Simulation summary

Ti₃Fe₂Pd (P4/mmm, No. 123), +2% biaxial strain in the (001) plane / DFT-PBEsol / volume: 13.5 A^3/atom
Ir₂Ni₂Cu₂AlGa₅ (I4mm, No. 107), at 8 GPa / PET-OMAD-S (machine-learned potential) / volume: 12.3 A^3/atom